Calculated properties

When the (110) surface of Hf₂ZnSi (P2₁/m) (thickness t = 8.9 Å) is calculated with PBEsol, the vacuum work function is 4.09 eV.